Computed values

Compound; Symmetry; Case; Theory; Strain energy per atom [meV/atom]; Applied uniaxial stress (σ > 0 for tension) [GPa]
BaB2GeO6; R-3; +1.5% uniaxial strain along [0001]; MACE-MPA-0 (machine-learned potential); 0.584; 1.041
ZnCN2 (zinc cyanamide); I-42d; -1.5% uniaxial deformation along [110], cell otherwise fixed; PET-OMAD-S+D3(BJ) (machine-learned potential); 0.799; -1.333